Simulation summary

According to hybrid DFT (HSE06), the Pt_{Si} defect in beta-silicon nitride in #176 (charge -1, spin 1/2, about C1 symmetry, nucleus: Si with 4 N at 1.66 to 1.74 Å, 3.11 Å from the atom with the most spin) has an atomic spin population (Voronoi partitioning) of 0.004 electrons, a s-projected spin magnetization within the atom's PAW sphere of 0.001 electrons, a local p-channel spin population (PAW-sphere projection) of 0.001 electrons and a Nd↑ − Nd↓ in the atom's PAW sphere of 0.002 electrons.